Formula, System, Theory, Remark, O-H bond length (charge state +4) [Å], Harmonic O-H stretch wavenumber (charge state +4) [cm-1], Anharmonic O-H stretch wavenumber (charge state +4) [cm-1], Harmonic O-D stretch wavenumber (charge state +4) [cm-1], Anharmonic O-D stretch wavenumber (charge state +4) [cm-1]
an O vacancy with added 2 H near the interface of amorphous HfO2 on monolayer MoS2, 1.1 Å into the amorphous HfO2 from interface 1, r2SCAN+rVV10, one site in one model; the passivant doesn't stay bonded at the defect; the defect moves or rebonds away from this site; this method missed its lab check, 0.974, 3623, 3438, 2638, 2539